DFT-HSE06 predicts that Al on Hf's site next to interstitial Li in monoclinic HfO2 (P21/c) (in its lowest form at each charge) (remark: the supercell may bias an open shell's anisotropy; not checked against measurements) has a min eig(P_ij), elastic dipole tensor, q = +1, E_F − E_VBM = 0 (positive for expansion) of -6.9 eV, a second-largest principal value of the elastic dipole tensor P_ij at q = +1 with the Fermi level at the valence band edge (positive sign for expansion) of -2.7 eV and a largest elastic dipole eigenvalue at charge +1, Fermi energy at the valence-band maximum (positive if the lattice expands) of 3.3 eV.